Calculations on regular silicon-oxygen bond near the interface of amorphous La2O3 on amorphous SiO2 (2.7 Å into the amorphous SiO2 from interface 1, total charge 0, reaction: Si-O + a free H atom → Si• + H-O) with LC-ωPBE (remark: one path at one site in one model; an end point may not be fully relaxed; may include a change elsewhere in the stack; not checked against measurements) yield an energy of the initial state relative to the neutral site alone and a free H atom of 0.27 eV.